Simulation summary

| Crystal | Space group | System | Method | Remark | Enthalpy of formation [eV per atom] | expt. |
|---|---|---|---|---|---|---|
| Au3PdIn | P3m1 | - | PET-OMat-S (machine-learned potential) | - | -0.12 | - |
| ZnInPO | Pmc21 | - | PBEsol | - | -0.73 | - |
| Ba2TaNbO6 | Pmma | 2 + 2 superlattice | PBEsol | - | -2.99 | - |
| chalcopyrite zinc silicon diarsenide | - | - | PET-OMAD-S+D3(BJ) (machine-learned potential) | - | -0.12 | formation enthalpy -92.9 kJ/mol |
| LaYPt4Ga4 | P4mm | 1 + 1 superlattice | r2SCAN | - | -1.07 | - |
| Ag2AlInSe4 | Pm | 1 + 1 superlattice | SCAN+rVV10 | doubtful: it includes the strain energy of another functional's geometry | -0.47 | - |
| CoAlGe | Pnma | - | PET-OMat-S (machine-learned potential) | - | -0.32 | - |
| Sc3InSe3S3 | R3 | 2 + 2 superlattice | PET-OMat-S (machine-learned potential) | - | -1.43 | - |
| OsRuAl4 | Pmc21 | 1 + 1 superlattice | revTPSS | doubtful: it includes the strain energy of another functional's geometry | -0.51 | - |
| Sr2Ag2Bi2Se3S3 | Pm | 1 + 1 superlattice | r2SCAN | - | -0.98 | - |
| Ti2AlO | P63/mmc | - | PBEsol | - | -1.56 | - |
| LaFeGe3 | I4mm | - | PET-OMat-S (machine-learned potential) | - | -0.53 | - |
| Ir2GaGe | Pmc21 | 1 + 1 superlattice | PBEsol | - | -0.32 | - |
| ZrSnS2Se2 | Cm | - | LDA | doubtful: it includes the strain energy of another functional's geometry | -0.90 | - |
| Pt2Ge2TeSe | P21 | 2 + 2 superlattice | PET-MAD-S 1.6 (machine-learned potential) | - | -0.54 | - |
| SnWO4 (stannous tungstate) | I41md | - | PBEsol | - | -1.77 | SnWO4 (phase not stated): formation enthalpy -1163 kJ/mol (298 K) |
| AuInGeSe2S2 | C2 | 1 + 1 superlattice | r2SCAN | doubtful: it includes the strain energy of another functional's geometry | -0.38 | - |
| Cu2Ni2InSb | Imm2 | 1 + 1 superlattice | LAK | doubtful: it includes the strain energy of another functional's geometry | 0.15 | - |
| ReAlSi | P4/nmm | - | PBEsol | - | -0.51 | - |
| cubic titanium trialuminide | - | - | RPA@r²SCAN | - | -0.37 | TiAl3 (γ, I4/mmm): formation enthalpy -142.3 kJ/mol, or -0.3687 eV/atom |
| CdPbAsP | P-4 | 2 + 2 superlattice | HSE06 | doubtful: it includes the strain energy of another functional's geometry | 0.01 | - |
| Nb2AgRuIr2Cu2 | Pmmm | 1 + 1 superlattice | LDA | doubtful: it includes the strain energy of another functional's geometry | -0.06 | - |
| MgIrRuCoC | Pmm2 | 2 + 2 superlattice | MACE-MPA-0 (machine-learned potential) | - | -0.06 | - |
| VCrB2 | Amm2 | 1 + 1 superlattice | PET-OMat-S (machine-learned potential) | - | -0.70 | - |